First-principles data

[PBEsol] YLaTe2F2 (P2/m): polycrystalline transverse sound velocity = 1.710 km/s, θD^el = 194.5 K